{"formula": "Ba2TiTaO6", "sg": "Fm-3m", "case": "(100) surface", "xc": "DFT (r2SCAN)", "workfunction [eV]": 1.74}
{"formula": "Lu2IrAl3", "sg": "P63/mmc", "case": "(10-12) surface", "xc": "DFT (r2SCAN)", "workfunction [eV]": 3.56}